Computed values

Q: What does r2SCAN+rVV10 give for Mg(0001) grown on SiO2(001) [P4_12_12]?
A: The shortest nearest-neighbor distance across the interface is 1.97 Å.

Task: estimate the r2SCAN+rVV10 result for P-421c Pd4Se(001) on Pm-3m LaAlO3(100), fit 2.
Answer: shortest nearest-neighbor distance across the interface 2.20 Å and interface dipole 1.61 eV

Q: What does r2SCAN+rVV10 give for Al(110) grown on SrAl4O7(001)?
A: The shortest nearest-neighbor distance across the interface is 1.76 Å and the interface dipole is 0.233 eV.

Q: What does r2SCAN+rVV10 with HSE06 band edges give for the PdTe(10-11)/hexagonal CdSe(10-10) interface (remark: this method failed a lab check: a barrier's change between two metals on one substrate)?
A: The barrier height ΦBn is 0.423 eV and the barrier height ΦBp is 1.03 eV.

Q: What does r2SCAN+rVV10 give for YGe(001) grown on ScPd3(110), lattice match 2?
A: The work per unit area to separate the interface into two free surfaces is 3.21 J m-2, the shortest nearest-neighbor distance across the interface is 2.42 Å and the work function difference (YGe minus ScPd3) is -1.33 eV.

Task: estimate the r2SCAN+rVV10 result for Fm-3m NdSe(100) on I41/amd Sn(110).
Answer: work per unit area to separate the interface into two free surfaces 1.23 J m-2, shortest nearest-neighbor distance across the interface 3.18 Å and work function difference (NdSe minus Sn) -1.89 eV

Task: estimate the r2SCAN+rVV10 result for Pt2Si3(0001) grown on CuScO2(10-10) (remark: this method failed a lab check: work of separation).
Answer: work per unit area to separate the interface into two free surfaces 1.77 J m-2

Task: estimate the r2SCAN+rVV10 with HSE06 band edges result for the CaZn2As2(10-11)/KCuO2(010) interface, lattice match 2.
Answer: ΔEv (CaZn2As2 relative to KCuO2) 2.45 eV and ΔEc (CaZn2As2 relative to KCuO2) 0.719 eV

Q: What does r2SCAN+rVV10 give for a PtTeSe/HfS2 heterobilayer?
A: The adhesion energy is 14.3 meV/Å^2, the vdW gap width is 3.34 Å and the interface dipole is -0.00556 eV.

Q: What does r2SCAN+rVV10 give for PrMg2(111) grown on rhombohedral InSe(0001)?
A: The shortest nearest-neighbor distance across the interface is 2.57 Å and the interface dipole is -1.84 eV.

Q: What does r2SCAN+rVV10 give for TlBr(110) grown on cubic CdS(110)?
A: The work per unit area to separate the interface into two free surfaces is 0.598 J m-2, the shortest nearest-neighbor distance across the interface is 2.79 Å and the interface dipole is -0.975 eV.

Task: estimate the r2SCAN+rVV10 with HSE06 band edges result for Hf-terminated SrHfO3(010) covered by Sn(100).
Answer: barrier height ΦBn 2.30 eV

Task: estimate the DFT-r2SCAN result for Al2Zn3 (R-3m).
Answer: bulk elastic modulus 87 GPa

Task: estimate the r2SCAN+rVV10 result for Fm-3m NbN(100) on Imma Zn2SnO4(001) [spinel (100)] (remark: this method failed a lab check: work of separation).
Answer: work per unit area to separate the interface into two free surfaces 2.53 J m-2

Q: What does r2SCAN+rVV10 with HSE06 band edges give for the Nb2AlC(0001)/AlAs(110) interface (remark: this method failed a lab check: a barrier's change between two metals on one substrate)?
A: The barrier height ΦBn is 0.505 eV and the barrier height ΦBp is 1.47 eV.

Task: estimate the r2SCAN+rVV10 result for Co2FeAl(110) grown on trigonal Si3N4(10-10) (remark: this method failed a lab check: work of separation).
Answer: work per unit area to separate the interface into two free surfaces 2.50 J m-2

Q: What does r2SCAN+rVV10 with HSE06 band edges give for Fm-3m SrF2(110) on P3221 SiO2(10-11), fit 2?
A: The ΔEv (SrF2 relative to SiO2) is -1.50 eV and the ΔEc (SrF2 relative to SiO2) is -0.291 eV.

Task: estimate the r2SCAN+rVV10 result for the TiS3 monolayer/Mo(100) interface (remark: the sheet didn't stay whole).
Answer: unrelaxed work of separation W_sep 7.10 J m-2, height of the monolayer above the substrate surface 1.62 Å, contact work function 3.89 eV and change in E_vac after adding the 2D layer 0.936 eV

Task: estimate the r2SCAN+rVV10 result for RuO2(110) grown on MgSe2(100) (remark: this method failed a lab check: work of separation).
Answer: work per unit area to separate the interface into two free surfaces 1.45 J m-2

Task: estimate the HSE06 + spin-orbit coupling result for the InxGa1−xP (x = 0.1875)/In0.375Ga0.625As0.5625P0.4375 heterojunction (substrate: GaAs(001)).
Answer: ΔEc (In0.375Ga0.625As0.5625P0.4375 relative to In0.1875Ga0.8125P) -0.265 eV, ΔEv (In0.1875Ga0.8125P relative to In0.375Ga0.625As0.5625P0.4375) -0.262 eV, calculated energy gap of In0.1875Ga0.8125P 1.85 eV and calculated energy gap of In0.375Ga0.625As0.5625P0.4375 1.32 eV

Q: What does r2SCAN+rVV10 give for ScPd3(111) grown on cubic HfO2(111)?
A: The shortest nearest-neighbor distance across the interface is 2.00 Å and the interface dipole is 0.536 eV.

Task: estimate the HSE06 + spin-orbit coupling result for In0.25Ga0.75Sb/Al0.5Ga0.5Sb on GaSb(001).
Answer: ΔEc (Al0.5Ga0.5Sb relative to In0.25Ga0.75Sb) 0.487 eV, ΔEv (In0.25Ga0.75Sb relative to Al0.5Ga0.5Sb) 0.297 eV, calculated energy gap of In0.25Ga0.75Sb 0.400 eV and calculated energy gap of Al0.5Ga0.5Sb 1.18 eV

Q: What does r2SCAN+rVV10 give for InVO4(011) grown on SrTiO3(100)?
A: The work per unit area to separate the interface into two free surfaces is 1.25 J m-2, the shortest nearest-neighbor distance across the interface is 1.97 Å and the interface dipole is 0.663 eV.

Q: What does r2SCAN+rVV10 give for Ta(110) grown on IrF3(01-12), lattice match 4?
A: The shortest nearest-neighbor distance across the interface is 2.13 Å and the interface dipole is -2.46 eV.